ScAgAu2 in Pmmn by r²SCAN => unscreened Drude plasma energy 5.40 eV, lowest of the three principal unscreened plasma energies 4.51 eV, energy of the lowest-lying plasmon 10.02 eV, plasmonic quality factor −ε1/ε2 at 633 nm 0.53, solar-weighted absorptance of an optically thick sample 36 %, light transmittance τv of a 10 nm layer 38 %
orthorhombic La2HfVN5 in Cmc21, orthorhombic by HSE => calculated Eg^dir 1.92 eV, calculated SOC-corrected band gap 1.78 eV, calculated min. direct gap (incl. SOC) 1.92 eV